Relaxed structures from a DFT study of an In vacancy near the interface of Al2O3 on As-terminated In0.5Ga0.5As(001)

They can include metastable forms and reference structures, such as a clean host or a free molecule. Learned potentials proposed many of the starting structures, and made any amorphous part.

A periodic cell (Al58As56Ga24H4In23O81, charge -1), relaxed in HSE06:
246
Lattice="11.849 0 0 0 11.7451 0 -0.5169 -0.4714 31.2563" pbc="T T T"
As 0.918 0.733 0.231
As 7.953 2.07 0.245
As 4.143 4.704 0.217
As 8.135 7.729 0.305
As 10.677 4.831 0.418
H 5.243 5.737 0.409
As 0.669 6.514 0.54
As 3.447 9.327 0.651
As 9.622 9.666 0.712
In 11.813 2.747 1.6
In 5.779 8.716 1.589
Ga 2.636 11.457 1.618
In 5.727 2.93 1.71
Ga 8.542 -0.003 1.784
Ga 2.618 5.703 1.935
Ga 9.021 5.912 1.891
In 11.677 8.571 2.029
As 4.116 1.279 3.015
As 10.085 1.398 3.146
As 7.395 4.404 3.135
As 4.184 7.185 3.203
As 7.267 10.149 3.225
As 1.421 4.095 3.336
As 1.394 10.166 3.369
As 10.153 7.164 3.627
Ga 2.889 2.715 4.705
Ga 8.686 2.83 4.652
In 5.73 5.72 4.712
Ga 2.79 8.618 4.719
In 5.654 11.637 4.65
In 11.591 -0.054 4.768
Ga 8.678 8.729 4.806
In 11.717 5.481 4.966
As 7.295 1.334 6.08
As 1.467 1.357 6.214
As 4.188 4.221 6.172
As 1.455 7.144 6.209
As 7.297 7.212 6.186
As 4.124 10.146 6.157
As 10.037 10.198 6.233
As 10.04 4.011 6.382
In 5.766 2.77 7.644
Ga 8.678 5.701 7.636
In 11.667 8.651 7.617
Ga 8.713 -0.002 7.653
Ga 2.745 5.618 7.69
In 5.731 8.702 7.671
Ga 2.791 11.603 7.685
As 10.188 1.647 8.751
As 1.267 3.977 8.776
As 4.179 1.312 9.134
As 7.281 4.304 9.125
As 4.111 7.188 9.061
As 10.07 7.171 9.086
As 1.383 10.151 9.103
As 7.363 10.194 9.078
In 11.614 0.061 10.37
Ga 8.765 2.795 10.42
Ga 2.728 2.883 10.433
In -0.133 5.549 10.375
Ga 2.748 8.625 10.539
Ga 8.727 8.714 10.535
In 5.782 -0.141 10.608
In 5.676 5.772 10.585
As 1.387 1.416 11.938
As 1.334 7.114 11.929
As 10.119 10.254 11.938
As 7.395 1.422 11.983
As 10.088 4.215 11.983
As 4.106 4.251 12.033
As 7.314 7.248 11.991
As 4.177 10.058 11.98
Ga 2.777 -0.132 13.261
Ga 8.777 -0.009 13.436
Ga 8.681 5.716 13.353
In -0.182 8.678 13.396
In -0.17 2.808 13.545
In 5.798 2.854 13.5
Ga 2.666 5.685 13.456
In 5.753 8.652 13.574
As 4.138 1.269 14.761
As 9.985 7.174 14.815
As 1.428 10.245 14.774
As 4.01 7.128 14.92
As 7.417 10.287 14.861
As 7.323 4.43 15.019
As 10.142 1.354 15.113
As 1.373 4.258 15.118
In 5.627 -0.187 16.329
Ga 8.794 8.795 16.273
Ga 2.852 8.874 16.255
Ga 2.777 2.544 16.387
Ga 8.704 2.938 16.428
In 11.521 5.813 16.442
In 5.528 5.729 16.546
In -0.076 -0.224 16.563
As 0.74 8.001 17.471
As 6.585 7.986 17.496
H 8.428 0.337 17.716
As 7.321 1.376 17.74
As 4.564 3.523 17.749
As 2.127 0.589 17.767
As 4.691 9.621 17.844
As 10.644 9.49 17.885
As 9.995 4.533 18.233
H 1.058 7.698 18.922
Al 3.011 3.962 19.438
O 9.597 -0.222 19.747
O 1.413 4.673 19.759
O 6.886 5.911 19.829
Al -0.167 3.763 19.857
Al 6.918 7.853 19.895
O -0.008 1.974 19.964
Al 8.643 5.724 19.973
Al 1.564 1.057 20.068
Al 7.466 1.75 20.165
O 6.941 9.621 20.194
O 4.507 0.361 20.33
O 8.778 7.498 20.402
Al 10.398 1.067 20.501
O 9.127 2.348 20.524
Al 8.327 10.683 20.511
O 3.827 5.172 20.564
Al 5.618 10.827 20.605
O 2.746 2.509 20.666
O 6.104 2.797 20.71
Al 4.503 1.975 20.758
O 7.116 0.177 20.928
Al 5.482 5.756 20.874
Al 2.138 5.847 21.048
O 5.455 7.521 21.086
O 1.12 -0.115 21.274
O 2.639 7.528 21.413
O 11.15 3.876 21.589
O 8.747 4.971 21.606
O 0.399 6.394 21.606
Al 9.832 8.261 21.666
O -0.313 8.893 21.852
O 9.131 9.892 21.878
Al 9.338 3.333 22.016
Al 4.15 8.325 22.012
O 4.739 10.043 22.016
O 10.496 0.756 22.282
O 6.246 5.133 22.403
Al 1.085 7.861 22.387
Al 0.639 10.409 22.366
O 4.422 2.662 22.499
Al 6.186 3.331 22.461
O 1.995 4.766 22.502
Al 0.197 4.99 22.63
O 7.803 2.563 22.659
Al 2.716 3.195 22.717
Al 7.926 5.899 22.924
O 9.265 7.18 22.991
O 1.923 9.409 23.031
Al 9.73 10.868 23.221
Al 11.421 1.855 23.331
O 1.246 2.43 23.3
Al 4.798 10.985 23.581
O 10.113 3.012 23.673
O 4.106 7.73 23.719
O 5.895 0.755 23.757
O 11.403 10.741 23.82
O 8.469 0.033 24.025
Al 7.471 1.494 24.027
O 3.543 0.518 24.12
O 1.244 7.304 24.083
O 7.082 7.045 24.248
O 6.121 3.159 24.316
O -0.397 5.178 24.319
Al 4.637 1.949 24.438
O 8.322 4.861 24.389
O 6.13 10.016 24.379
O 9.041 9.444 24.521
O 3.225 3.297 24.611
Al 8.8 7.722 24.631
Al 2.579 8.577 24.559
Al 5.384 7.181 24.793
O 3.766 9.973 24.849
Al 9.967 4.294 24.902
O -0.015 1.401 25.002
Al 7.71 10.454 24.965
Al 6.679 4.641 25.106
Al 1.54 2.392 25.203
O 5.105 5.476 25.266
Al 0.824 6.098 25.317
Al -0.126 -0.278 25.401
Al 3.026 -0.294 25.673
O 7.895 1.672 25.817
Al 3.592 4.608 25.811
O 2.476 5.901 25.942
O 1.358 10.742 25.935
O 9.573 6.992 25.966
Al 5.318 9.844 25.996
O 0.994 3.68 26.238
O 2.466 1.303 26.281
O 4.94 1.984 26.263
O 5.323 8.087 26.323
O 2.23 8.438 26.315
O 10.332 0.053 26.49
O 9.862 3.455 26.45
Al 9.521 1.671 26.614
O 7.112 10.239 26.6
Al 6.553 2.344 26.769
O 6.819 4.107 26.755
O 0.302 6.717 26.894
O 4.417 11.108 26.879
Al 10.595 7.544 27.256
O 11.147 9.249 27.275
Al 1.14 9.554 27.343
Al 3.497 2.036 27.543
O 3.502 3.856 27.457
Al 2.142 6.983 27.478
Al 1.112 3.66 27.977
Al 10.633 10.825 27.997
Al 5.201 7.614 28.061
Al 9.694 3.709 28.313
O 3.829 6.522 28.254
Al 7.695 10.013 28.268
O 9.376 1.936 28.376
O 6.899 2.021 28.429
Al 6.757 4.851 28.357
O 6.585 6.584 28.447
O 8.405 8.462 28.406
O 0.474 11.125 28.375
O 1.855 2.127 28.616
Al 4.752 11.216 28.646
O 11.357 4.095 28.682
O 1.676 5.29 28.712
O 1.783 8.45 28.655
O 9.051 11.115 28.715
O 8.464 4.913 28.766
O 10.352 6.747 28.843
O 4.702 9.154 28.789
O 4.458 1.336 28.898
Al 3.612 4.888 28.987
O 6.547 11.166 29.009
Al 8.448 6.86 29.132
Al 7.996 0.803 29.215
O 5.425 4.093 29.215
O 2.984 11.038 29.194
Al 1.555 0.456 29.362
Al -0.096 5.709 29.396
Al 3.059 9.276 29.598
Al 5.672 2.352 29.708
H 9.596 9.376 30.556

A periodic cell (Al58As56Ga24H4In23O81, charge -2, net moment 1 μB), relaxed in HSE06:
246
Lattice="11.849 0 0 0 11.7451 0 -0.5169 -0.4714 31.2563" pbc="T T T"
As 0.926 0.712 0.228
As 7.963 2.061 0.247
As 4.144 4.664 0.2
As 8.141 7.711 0.296
As 10.657 4.777 0.405
H 5.248 5.69 0.405
As 0.655 6.459 0.541
As 3.456 9.286 0.632
As 9.634 9.643 0.71
In 11.8 2.714 1.62
In 5.779 8.69 1.597
Ga 2.634 11.405 1.618
In 5.723 2.871 1.725
Ga 8.567 -0.027 1.806
Ga 2.619 5.655 1.932
Ga 9.013 5.874 1.884
In 11.677 8.524 2.025
As 4.096 1.238 3.008
As 7.381 4.373 3.135
As 10.109 1.349 3.175
As 4.187 7.144 3.193
As 7.274 10.123 3.224
As 1.435 4.049 3.338
As 1.385 10.113 3.353
As 10.143 7.13 3.62
Ga 8.684 2.796 4.646
In 5.646 11.611 4.645
In 5.709 5.678 4.73
Ga 2.795 8.59 4.705
In 11.702 -0.054 4.812
Ga 2.815 2.589 4.754
Ga 8.684 8.708 4.815
In 11.737 5.459 4.951
As 7.28 1.322 6.084
As 4.114 10.123 6.148
As 4.135 4.186 6.164
As 1.446 7.136 6.211
As 7.284 7.194 6.187
As 10.046 10.201 6.208
As 1.3 1.509 6.334
As 10.015 4.04 6.358
Ga 2.709 -0.093 7.549
Ga 8.727 -0.004 7.648
In 5.736 2.769 7.64
In 11.651 8.654 7.616
Ga 2.716 5.602 7.706
Ga 8.662 5.708 7.652
In 5.717 8.7 7.66
As 10.193 1.662 8.747
As 1.209 4.018 8.83
As 4.125 1.303 9.098
As 7.268 4.293 9.127
As 4.098 7.187 9.06
As 10.058 7.181 9.104
As 1.386 10.169 9.068
As 7.349 10.203 9.069
In 11.605 0.062 10.342
Ga 8.765 2.788 10.415
Ga 2.706 2.894 10.42
In -0.126 5.6 10.418
Ga 2.736 8.65 10.518
Ga 8.71 8.73 10.53
In 5.753 -0.117 10.573
In 5.665 5.773 10.578
As 1.375 1.416 11.933
As 10.114 10.264 11.937
As 7.375 1.428 11.978
As 10.074 4.23 11.988
As 4.093 4.257 12.036
As 1.335 7.162 11.959
As 7.301 7.254 11.991
As 4.169 10.075 11.973
Ga 2.768 -0.119 13.256
Ga 8.764 -0.003 13.423
Ga 8.67 5.724 13.352
In -0.193 8.707 13.411
In -0.177 2.817 13.531
In 5.789 2.865 13.495
Ga 2.664 5.702 13.454
In 5.74 8.663 13.562
As 4.132 1.278 14.764
As 9.976 7.183 14.821
As 1.427 10.264 14.79
As 4.007 7.142 14.932
As 7.412 10.291 14.86
As 7.315 4.438 15.025
As 10.136 1.362 15.108
As 1.369 4.264 15.117
In 5.624 -0.181 16.323
Ga 8.79 8.804 16.274
Ga 2.847 8.886 16.267
Ga 2.773 2.553 16.387
Ga 8.701 2.942 16.418
In 11.518 5.821 16.437
In 5.528 5.739 16.548
In -0.083 -0.207 16.567
As 0.733 8.008 17.48
As 6.582 7.996 17.505
H 8.428 0.342 17.714
As 7.322 1.381 17.736
As 2.12 0.604 17.776
As 4.563 3.526 17.759
As 10.64 9.5 17.89
As 4.695 9.636 17.861
As 9.997 4.54 18.238
H 1.046 7.697 18.931
Al 3.009 3.967 19.44
O 9.597 -0.213 19.753
O 1.414 4.681 19.764
O 6.892 5.913 19.834
Al -0.168 3.772 19.861
Al 6.923 7.856 19.897
O -0.007 1.983 19.974
Al 8.649 5.726 19.976
Al 1.566 1.068 20.075
Al 7.471 1.754 20.158
O 6.947 9.622 20.203
O 4.505 0.373 20.336
O 8.782 7.501 20.406
Al 10.401 1.074 20.507
O 9.13 2.354 20.53
Al 8.327 10.689 20.515
O 3.829 5.178 20.566
Al 5.613 10.829 20.589
Al 4.509 1.992 20.747
O 2.745 2.52 20.678
O 6.117 2.805 20.71
O 7.114 0.182 20.92
Al 5.486 5.758 20.875
Al 2.141 5.852 21.049
O 5.458 7.522 21.087
O 1.122 -0.105 21.281
O 2.642 7.534 21.409
O 11.153 3.883 21.595
O 8.751 4.975 21.611
O 0.403 6.399 21.608
Al 9.837 8.267 21.665
O -0.308 8.899 21.849
O 9.136 9.899 21.88
Al 9.343 3.339 22.023
Al 4.154 8.33 22.008
O 4.742 10.047 22.011
O 10.5 0.762 22.287
O 6.251 5.137 22.405
Al 1.089 7.868 22.384
Al 0.643 10.415 22.368
O 4.43 2.672 22.494
Al 6.193 3.334 22.461
O 2.002 4.775 22.505
Al 0.203 4.994 22.635
O 7.81 2.568 22.667
Al 2.723 3.201 22.712
Al 7.93 5.904 22.927
O 9.273 7.184 22.991
O 1.93 9.415 23.027
Al 9.734 10.873 23.224
Al 11.428 1.861 23.333
O 1.251 2.442 23.298
Al 4.804 10.99 23.575
O 10.12 3.018 23.68
O 4.111 7.732 23.714
O 5.9 0.759 23.755
O 11.406 10.74 23.823
O 8.473 0.038 24.027
Al 7.474 1.5 24.033
O 3.549 0.522 24.116
O 1.248 7.313 24.079
O 7.089 7.055 24.24
O 6.126 3.161 24.314
O -0.393 5.184 24.321
Al 4.643 1.953 24.439
O 8.326 4.866 24.394
O 6.136 10.022 24.375
O 9.047 9.449 24.519
O 3.233 3.299 24.608
Al 8.806 7.728 24.629
Al 2.586 8.582 24.557
Al 5.389 7.181 24.786
O 3.774 9.976 24.843
Al 9.972 4.299 24.912
O 0.001 1.397 24.996
Al 7.715 10.458 24.965
Al 6.684 4.636 25.11
Al 1.55 2.392 25.202
O 5.112 5.477 25.263
Al 0.827 6.112 25.314
Al -0.118 -0.278 25.403
Al 3.035 -0.291 25.67
O 7.898 1.673 25.823
Al 3.595 4.61 25.812
O 2.478 5.901 25.935
O 1.368 10.74 25.926
O 9.582 6.995 25.961
Al 5.325 9.845 25.994
O 1 3.675 26.237
O 2.476 1.303 26.279
O 4.947 1.987 26.262
O 5.329 8.087 26.313
O 2.241 8.436 26.311
O 10.34 0.061 26.491
O 9.867 3.457 26.459
Al 9.522 1.676 26.625
O 7.12 10.233 26.597
Al 6.556 2.342 26.783
O 6.824 4.104 26.757
O 0.304 6.729 26.886
O 4.428 11.112 26.872
Al 10.595 7.551 27.259
O 11.154 9.256 27.27
Al 1.149 9.555 27.339
Al 3.503 2.036 27.548
O 3.505 3.857 27.455
Al 2.144 6.978 27.481
Al 1.125 3.662 27.975
Al 10.644 10.831 28
Al 5.207 7.613 28.053
O 3.838 6.519 28.244
Al 9.704 3.706 28.338
Al 7.708 10.007 28.265
O 9.385 1.934 28.385
O 6.906 2.017 28.437
Al 6.767 4.857 28.356
O 6.594 6.589 28.433
O 8.431 8.457 28.387
O 0.489 11.128 28.363
O 1.865 2.126 28.614
O 1.79 8.45 28.648
Al 4.761 11.216 28.643
O 11.372 4.093 28.68
O 1.681 5.303 28.698
O 9.059 11.114 28.711
O 8.473 4.919 28.76
O 10.365 6.745 28.842
O 4.71 9.155 28.772
O 4.471 1.335 28.895
Al 3.626 4.887 28.99
O 6.555 11.157 29.004
Al 8.462 6.862 29.138
Al 7.999 0.797 29.229
O 5.436 4.097 29.206
O 2.995 11.035 29.188
Al 1.565 0.453 29.369
Al -0.085 5.706 29.4
Al 3.071 9.271 29.594
Al 5.678 2.356 29.725
H 9.608 9.361 30.554

A periodic cell (Al58As56Ga24H4In23O81, charge -3), relaxed in HSE06:
246
Lattice="11.849 0 0 0 11.7451 0 -0.5169 -0.4714 31.2563" pbc="T T T"
As 0.929 0.74 0.228
As 7.954 2.091 0.24
As 4.131 4.673 0.189
As 8.129 7.759 0.27
As 10.656 4.806 0.396
H 5.24 5.693 0.392
As 0.656 6.49 0.542
As 3.449 9.315 0.632
As 9.622 9.689 0.688
In 11.799 2.741 1.63
In 5.764 8.718 1.613
Ga 2.634 11.433 1.631
In 5.712 2.892 1.745
Ga 8.568 0.013 1.819
Ga 2.611 5.665 1.938
Ga 8.997 5.917 1.86
In 11.672 8.578 2.003
As 4.092 1.258 3.028
As 7.378 4.407 3.107
As 10.1 1.394 3.185
As 4.175 7.16 3.193
As 7.266 10.162 3.219
As 1.416 4.083 3.351
As 1.379 10.143 3.359
As 10.133 7.193 3.572
Ga 8.731 2.914 4.676
In 5.711 5.696 4.721
Ga 2.783 8.604 4.712
In 5.662 11.646 4.68
In 11.688 -0.025 4.823
Ga 2.793 2.608 4.769
Ga 8.676 8.735 4.801
In 11.642 5.489 4.933
As 7.335 1.347 6.087
As 4.152 4.184 6.164
As 1.432 7.124 6.185
As 7.283 7.217 6.17
As 4.119 10.127 6.154
As 10.054 10.199 6.214
As 1.3 1.509 6.365
As 10.123 3.983 6.403
Ga 8.718 5.667 7.521
Ga 2.708 -0.109 7.554
In 5.762 2.758 7.641
In 11.664 8.642 7.62
Ga 8.766 -0.002 7.684
Ga 2.705 5.588 7.687
In 5.716 8.688 7.656
As 10.279 1.585 8.816
As 1.208 3.99 8.83
As 4.139 1.287 9.097
As 7.33 4.278 9.095
As 4.108 7.151 9.055
As 10.047 7.153 9.072
As 1.398 10.143 9.093
As 7.358 10.182 9.07
In 11.57 -0.03 10.399
Ga 8.799 2.736 10.399
Ga 2.702 2.857 10.416
In -0.14 5.581 10.398
In 5.693 5.715 10.543
Ga 2.749 8.613 10.511
Ga 8.712 8.687 10.517
In 5.761 -0.141 10.57
As 1.378 1.365 11.938
As 7.385 1.403 11.981
As 4.103 4.225 12.027
As 10.081 4.2 11.991
As 1.341 7.124 11.958
As 7.299 7.212 11.985
As 4.176 10.047 11.977
As 10.105 10.181 11.986
Ga 2.776 -0.148 13.263
Ga 8.673 5.692 13.346
Ga 8.762 -0.04 13.423
Ga 2.675 5.668 13.447
In -0.183 8.648 13.434
In -0.163 2.785 13.522
In 5.79 2.83 13.488
In 5.746 8.629 13.553
As 4.138 1.25 14.777
As 9.975 7.137 14.838
As 1.433 10.229 14.8
As 4.01 7.112 14.939
As 7.412 10.256 14.868
As 7.313 4.408 15.025
As 10.143 1.333 15.106
As 1.379 4.231 15.124
In 5.629 -0.215 16.325
Ga 8.797 8.774 16.278
Ga 2.85 8.855 16.276
Ga 2.774 2.52 16.396
Ga 8.7 2.909 16.404
In 11.524 5.783 16.443
In -0.082 -0.237 16.567
In 5.536 5.711 16.551
As 0.733 7.976 17.491
As 6.58 7.975 17.513
H 8.432 0.32 17.723
As 7.325 1.358 17.739
As 2.115 0.578 17.791
As 4.561 3.497 17.782
As 10.642 9.472 17.898
As 4.695 9.614 17.877
As 9.99 4.526 18.249
H 1.041 7.665 18.944
Al 3.001 3.969 19.441
O 9.602 -0.216 19.761
O 1.408 4.684 19.767
O 6.893 5.91 19.843
Al -0.175 3.774 19.865
Al 6.923 7.854 19.9
O -0.007 1.984 19.981
Al 8.651 5.724 19.978
Al 1.563 1.067 20.081
Al 7.475 1.75 20.154
O 6.949 9.62 20.206
O 4.509 0.382 20.335
O 8.781 7.5 20.41
Al 10.402 1.074 20.513
O 9.13 2.35 20.539
Al 8.327 10.688 20.518
O 3.825 5.184 20.564
Al 5.609 10.83 20.578
Al 4.513 2.009 20.72
O 2.736 2.524 20.685
O 6.13 2.81 20.708
O 7.114 0.181 20.92
Al 5.484 5.759 20.877
Al 2.138 5.858 21.048
O 5.457 7.523 21.092
O 1.117 -0.1 21.292
O 2.639 7.54 21.408
O 11.153 3.882 21.602
O 8.752 4.976 21.617
O 0.4 6.402 21.611
Al 9.835 8.27 21.666
O -0.311 8.903 21.852
O 9.135 9.901 21.885
Al 9.342 3.34 22.029
Al 4.152 8.336 22.007
O 4.737 10.053 22.006
O 10.499 0.764 22.295
O 6.249 5.139 22.407
Al 1.088 7.873 22.384
Al 0.637 10.418 22.376
O 4.434 2.68 22.481
Al 6.194 3.335 22.459
O 2.003 4.78 22.503
Al 0.205 4.997 22.637
O 7.811 2.572 22.674
Al 2.724 3.202 22.696
Al 7.928 5.907 22.927
O 9.27 7.189 22.992
O 1.927 9.42 23.028
Al 9.73 10.877 23.23
Al 11.428 1.869 23.334
O 1.249 2.453 23.292
Al 4.801 10.998 23.571
O 10.119 3.022 23.686
O 4.107 7.739 23.712
O 5.897 0.765 23.76
O 11.401 10.74 23.83
O 8.468 0.043 24.028
Al 7.471 1.507 24.04
O 3.545 0.531 24.11
O 1.246 7.32 24.077
O 7.085 7.061 24.238
O 6.122 3.166 24.312
O -0.396 5.191 24.32
Al 4.64 1.961 24.438
O 8.322 4.872 24.395
O 6.131 10.026 24.369
O 9.041 9.454 24.52
O 3.233 3.306 24.601
Al 8.802 7.732 24.629
Al 2.583 8.589 24.559
Al 5.386 7.188 24.785
O 3.77 9.986 24.839
Al 9.97 4.307 24.917
O 0.011 1.401 24.991
Al 7.708 10.463 24.962
Al 6.68 4.642 25.108
Al 1.553 2.402 25.196
O 5.107 5.483 25.258
Al 0.822 6.121 25.314
Al -0.12 -0.27 25.408
Al 3.033 -0.281 25.668
O 7.893 1.682 25.827
Al 3.589 4.617 25.808
O 2.474 5.911 25.93
O 1.369 10.749 25.924
O 9.582 6.997 25.955
Al 5.321 9.853 25.991
O 1 3.686 26.228
O 2.477 1.314 26.275
O 4.943 1.999 26.26
O 5.323 8.096 26.308
O 2.24 8.445 26.31
O 10.339 0.079 26.491
O 9.863 3.467 26.463
Al 9.514 1.689 26.635
O 7.112 10.243 26.592
Al 6.551 2.352 26.787
O 6.821 4.114 26.754
O 0.298 6.748 26.877
O 4.427 11.124 26.866
Al 10.586 7.565 27.258
O 11.151 9.27 27.263
Al 1.147 9.565 27.34
Al 3.498 2.047 27.55
O 3.498 3.868 27.452
Al 2.134 6.984 27.485
Al 1.124 3.679 27.968
Al 5.199 7.625 28.049
Al 10.641 10.843 28
O 3.833 6.529 28.239
Al 7.708 10.015 28.259
O 9.381 1.947 28.393
O 6.901 2.023 28.437
Al 9.701 3.717 28.355
Al 6.765 4.875 28.351
O 6.59 6.607 28.42
O 8.445 8.466 28.354
O 0.486 11.141 28.358
O 1.861 2.14 28.606
O 1.785 8.462 28.647
Al 4.757 11.227 28.64
O 11.373 4.104 28.674
O 1.674 5.323 28.685
O 9.053 11.127 28.703
O 8.469 4.936 28.754
O 10.364 6.756 28.839
O 4.701 9.168 28.763
O 4.469 1.347 28.893
Al 3.624 4.899 28.991
O 6.551 11.159 29
Al 8.463 6.882 29.137
Al 7.99 0.806 29.24
O 5.434 4.111 29.195
O 2.988 11.048 29.174
Al 1.56 0.467 29.37
Al -0.095 5.713 29.414
Al 3.064 9.286 29.596
Al 5.674 2.373 29.732
H 9.587 9.415 30.529

A periodic cell (Al58As56Ga24H4In23O81, charge +2, net moment 1 μB), relaxed in HSE06:
246
Lattice="11.849 0 0 0 11.7451 0 -0.5169 -0.4714 31.2563" pbc="T T T"
As 0.915 0.722 0.209
As 7.997 2.071 0.229
As 4.183 4.747 0.219
As 8.132 7.744 0.299
As 10.676 4.88 0.42
H 5.26 5.805 0.403
As 0.664 6.555 0.494
As 3.456 9.342 0.659
As 9.617 9.687 0.691
In 11.776 2.74 1.503
In 5.81 8.742 1.537
In 5.837 2.996 1.603
Ga 2.632 11.47 1.582
Ga 8.54 0.002 1.75
Ga 2.625 5.767 1.859
Ga 9.032 5.96 1.89
In 11.722 8.657 1.96
As 4.224 1.312 2.923
As 10.113 1.394 3.12
As 1.376 4.13 3.247
As 7.429 4.439 3.156
As 4.194 7.214 3.177
As 7.258 10.174 3.223
As 1.411 10.242 3.385
As 10.17 7.272 3.568
Ga 3.204 3.052 4.291
In 5.713 -0.038 4.644
Ga 8.737 2.828 4.582
In 5.734 5.76 4.688
Ga 2.8 8.653 4.652
In 11.667 0.073 4.813
In 11.753 5.633 4.83
Ga 8.67 8.771 4.778
As 7.364 1.376 6.087
As 4.157 10.164 6.112
As 4.186 4.204 6.181
As 1.458 7.214 6.167
As 7.319 7.213 6.182
As 10.075 10.224 6.185
As 10.094 4.185 6.279
As 11.632 2.633 7.462
Ga 8.699 -0.084 7.596
In 5.797 2.75 7.636
Ga 2.708 5.662 7.582
In 11.63 8.652 7.589
Ga 8.667 5.757 7.689
In 5.729 8.666 7.663
Ga 3.038 11.269 7.945
As 10.104 1.46 9.016
As 1.199 4.154 8.958
As 4.141 1.334 9.113
As 7.275 4.308 9.119
As 4.08 7.136 9.053
As 10.026 7.241 9.107
As 7.321 10.211 9.085
As 1.344 10.066 9.159
Ga 2.668 2.783 10.519
Ga 8.698 2.884 10.541
In 11.556 5.687 10.543
In 11.644 -0.071 10.555
In 5.654 5.753 10.612
Ga 2.753 8.557 10.594
Ga 8.659 8.734 10.579
In 5.754 -0.141 10.65
As 1.354 1.382 12.029
As 7.367 1.419 12.007
As 4.057 4.224 12.014
As 1.322 7.115 11.998
As 7.272 7.24 12.011
As 4.165 10.031 11.99
As 10.057 10.202 12.016
As 10.049 4.219 12.08
Ga 2.784 -0.173 13.318
Ga 8.616 5.724 13.426
Ga 8.743 -0.009 13.503
In 5.757 2.843 13.54
Ga 2.641 5.645 13.5
In -0.219 8.658 13.484
In -0.202 2.796 13.642
In 5.732 8.641 13.628
As 4.125 1.246 14.784
As 1.393 10.238 14.797
As 3.983 7.108 14.92
As 9.948 7.156 14.861
As 7.382 10.284 14.894
As 7.273 4.418 15.047
As 10.096 1.343 15.16
As 1.354 4.252 15.154
Ga 8.754 8.786 16.312
Ga 2.824 8.859 16.26
In 5.601 -0.187 16.39
Ga 2.761 2.523 16.414
Ga 8.666 2.943 16.49
In 11.493 5.802 16.489
In -0.103 -0.233 16.611
In 5.482 5.723 16.58
As 0.721 7.99 17.479
As 6.553 7.974 17.497
H 8.41 0.332 17.732
As 4.554 3.514 17.734
As 2.121 0.554 17.759
As 7.297 1.364 17.78
As 4.645 9.592 17.834
As 10.619 9.476 17.904
As 9.978 4.506 18.236
H 1.049 7.699 18.928
Al 3.012 3.949 19.445
O 9.601 -0.232 19.729
O 1.41 4.662 19.749
O 6.869 5.911 19.817
O -0.004 1.959 19.945
Al -0.16 3.745 19.862
Al 6.907 7.855 19.903
Al 8.622 5.722 19.971
Al 1.567 1.047 20.064
Al 7.46 1.748 20.219
O 6.935 9.631 20.171
O 4.535 0.341 20.309
O 8.768 7.494 20.391
Al 10.4 1.055 20.494
O 9.132 2.342 20.512
Al 8.337 10.675 20.508
O 2.754 2.479 20.614
O 3.824 5.163 20.555
O 6.077 2.788 20.713
Al 5.645 10.832 20.661
Al 4.49 1.944 20.781
Al 5.472 5.758 20.876
O 7.139 0.168 20.972
Al 2.135 5.838 21.045
O 5.45 7.524 21.085
O 1.128 -0.129 21.261
O 2.637 7.515 21.413
O 11.149 3.867 21.583
O 8.74 4.963 21.592
O 0.396 6.384 21.601
Al 9.837 8.247 21.659
O -0.311 8.882 21.846
O 9.133 9.876 21.868
Al 9.337 3.329 22.006
Al 4.14 8.322 22.017
O 4.742 10.039 22.031
O 10.498 0.748 22.272
O 6.24 5.131 22.399
Al 1.082 7.848 22.392
Al 0.646 10.397 22.356
O 4.401 2.65 22.506
Al 6.171 3.332 22.461
O 1.99 4.756 22.5
O 7.79 2.553 22.63
Al 0.192 4.985 22.628
Al 2.715 3.204 22.779
Al 7.924 5.895 22.914
O 9.266 7.168 22.982
O 1.928 9.395 23.028
Al 9.733 10.847 23.215
Al 11.412 1.844 23.331
O 1.243 2.416 23.318
Al 4.795 10.976 23.594
O 5.895 0.749 23.747
O 10.102 3.003 23.661
O 4.104 7.725 23.722
O 11.41 10.736 23.809
O 8.474 0.018 24.013
Al 7.48 1.477 24
O 3.545 0.511 24.129
O 1.238 7.294 24.094
O 7.085 7.035 24.248
O 6.116 3.158 24.311
O -0.395 5.166 24.32
Al 4.642 1.937 24.436
O 8.321 4.854 24.374
O 6.131 10.011 24.385
O 9.046 9.433 24.518
O 3.223 3.295 24.624
Al 8.804 7.711 24.622
Al 2.579 8.568 24.556
Al 5.387 7.184 24.791
Al 9.962 4.291 24.883
O 3.765 9.965 24.858
O -0.046 1.403 25.017
Al 7.716 10.446 24.963
Al 6.678 4.648 25.09
Al 1.521 2.381 25.218
O 5.105 5.479 25.266
Al 0.823 6.08 25.327
Al -0.13 -0.289 25.389
Al 3.022 -0.302 25.674
O 7.912 1.671 25.791
Al 3.6 4.61 25.81
O 1.353 10.74 25.939
O 2.479 5.897 25.952
O 9.579 6.982 25.962
Al 5.32 9.843 25.998
O 2.46 1.295 26.287
O 4.948 1.969 26.26
O 0.992 3.675 26.252
O 5.329 8.086 26.329
O 2.225 8.434 26.314
O 9.869 3.455 26.433
O 10.327 0.029 26.482
Al 9.543 1.662 26.576
O 7.115 10.246 26.603
Al 6.568 2.344 26.731
O 6.825 4.107 26.74
O 0.31 6.686 26.931
O 4.412 11.099 26.889
Al 10.602 7.54 27.241
O 11.153 9.237 27.274
Al 1.14 9.548 27.338
Al 3.512 2.029 27.526
O 3.521 3.847 27.452
Al 2.164 6.99 27.464
Al 1.112 3.64 27.986
Al 10.634 10.814 27.984
Al 5.217 7.612 28.06
O 9.386 1.929 28.35
Al 9.697 3.707 28.269
Al 6.764 4.84 28.341
O 3.839 6.525 28.258
Al 7.694 10.018 28.265
O 6.911 2.026 28.4
O 8.39 8.467 28.425
O 0.474 11.112 28.383
O 6.597 6.573 28.451
O 1.864 2.118 28.626
Al 4.761 11.216 28.646
O 11.353 4.096 28.685
O 1.697 5.258 28.73
O 1.792 8.444 28.658
O 9.06 11.109 28.721
O 8.47 4.901 28.764
O 10.341 6.751 28.834
O 4.718 9.148 28.809
O 4.462 1.333 28.898
Al 3.619 4.884 28.963
O 6.557 11.183 29.014
Al 8.443 6.849 29.093
Al 8.013 0.808 29.164
O 5.431 4.092 29.214
O 2.995 11.035 29.215
Al 1.566 0.448 29.334
Al -0.074 5.731 29.315
Al 3.07 9.27 29.586
Al 5.686 2.351 29.659
H 9.526 9.428 30.522
